Computed values

We ran DFT (PBE) on BaCaTi2O6 (P4/mmm) (+3.6% shear strain between [110] and [001]) and found that its energy difference ΔE with respect to the unstrained lattice is 3.542 meV atom⁻¹ and its shear stress is 3.099 GPa.
We ran PET-OMat-S (machine-learned potential) on MoTi2C2Si (P-6m2) and found that its c44 is 148.4 GPa, its isotropic Poisson ratio (VRH) is 0.248, its isotropic aggregate VP is 8.127 km s⁻¹, its S-wave velocity of the polycrystalline material is 4.704 km s⁻¹ and its Debye temperature from elastic constants is 679.5 K.
When Na3V6N11 (P4bm) (+3.6% biaxial strain in the (100) plane, other dimensions held) is calculated with r2SCAN+D3(BJ), the me* is 1.56 mₑ.
When a freestanding sheet of HfSSe is calculated with HSE06@PBE, the theoretical bandgap energy is 1.52 eV.